DFT results

[DFT (r2SCAN)] MgCd2S3 (P-3m1), (10-10) surface, 6.5 Å film: VBM depth below vacuum = 5.04 eV
[r²SCAN+D3(BJ)-ATM] Hg₂Zn₃Se₃Te₂(010) surface (Cm, #8), film 8.5 angstroms in thickness: VBM depth below vacuum = 5.58 eV
[DFT (r2SCAN)] antimony thiophosphate(110) surface (C222₁, #20), film 10.9 angstroms in thickness (remark: doubtful: the cells may differ in a second way, such as a distortion that only some of them made, so their differences needn't come from the stated change): VBM depth below vacuum = 6.36 eV
[DFT (r2SCAN)] Ga₂Si₂O₇(010) surface (P2₁/c, #14), film 14.1 angstroms in thickness: VBM depth below vacuum = 8.11 eV
[HSEsol] ordered Cd₀.₂Hg₀.₈S(010) surface (Cm, #8), film 6.2 angstroms in thickness: VBM depth below vacuum = 6.16 eV
[hybrid DFT (HSE06)] CdSnS2 (P63mc), (10-10) surface, 14.1 Å film (remark: doubtful: the cells may differ in a second way, such as a distortion that only some of them made, so their differences needn't come from the stated change): VBM depth below vacuum = 5.30 eV
[DFT (r2SCAN)] CdHg₂SeTe₂(100) surface (Imm2, #44), film 6.8 angstroms in thickness: VBM depth below vacuum = 5.25 eV
[DFT (PBEsol)] CsBeCl₃(110) surface (C2/m, #12), film 20.9 angstroms in thickness: VBM depth below vacuum = 6.51 eV
[HSE06+D3] scandium oxyiodide (C2/m, #12), nanosheet, 1L nanosheet: VBM depth below vacuum = 6.36 eV
[HISS] Na₄GaI₅(100) surface (C2/m, #12), film 19.7 angstroms in thickness: VBM depth below vacuum = 5.80 eV
[r²SCAN+D4] CaPS₃ (R3̄, #148), nanosheet, 2-layer slab: VBM depth below vacuum = 7.11 eV
[DFT (PBEsol)] Ga₂AlP₂Sb(100) surface (Imm2, #44), film 8.0 angstroms in thickness: VBM depth below vacuum = 5.22 eV
[DFT (PBEsol)] Li2Cu2TiS4 (I-42m), (001) surface, 11.2 Å film: VBM depth below vacuum = 3.81 eV
[HISS] Cd₄HgSeTe₄(010) surface (Cm, #8), film 9.1 angstroms in thickness: VBM depth below vacuum = 6.03 eV
[WC] RbLi₂F₃(100) surface (I4/mmm, #139), film 3.8 angstroms in thickness: VBM depth below vacuum = 6.78 eV
[hybrid DFT (HSE06)] Lu₂ZrO₅, (001) thin film, ≈11-Å-thick layer with the outermost Lu substituted by La, indices in the ordered crystal's lattice basis: VBM depth below vacuum = 3.84 eV
[HISS] CaZnAsH (R-3m), (11-20) surface, 6.1 Å film: VBM depth below vacuum = 4.81 eV
[DFT (PBEsol)] ordered Ge₀.₅Si₀.₅O₂(010) surface (Pc, #7), film 7.1 angstroms in thickness: VBM depth below vacuum = 8.04 eV
[DFT (PBEsol)] Ba₂AuCuAs₂(112̄0) surface (P6̄m2, #187), film 8.8 angstroms in thickness: VBM depth below vacuum = 3.37 eV
[DFT (r2SCAN)] AgZnPS₄(100) surface (I4̄, #82), film 8.5 angstroms in thickness: VBM depth below vacuum = 6.27 eV
[hybrid DFT (HSE06)] cesium tetrafluoroantimonate(100) surface (C2, #5), film 3.8 angstroms in thickness: VBM depth below vacuum = 7.59 eV
[BLYP] dialuminum triselenide(110) surface (Imm2, #44), film 10.9 angstroms in thickness: VBM depth below vacuum = 6.00 eV
[DFT (r2SCAN)] cadmium silicon diphosphide chalcopyrite(110) surface, film 14.0 angstroms in thickness: VBM depth below vacuum = 5.68 eV
[DFT (r2SCAN)] NaF₃(112̄0) surface (R3̄m, #166), film 7.4 angstroms in thickness: VBM depth below vacuum = 8.48 eV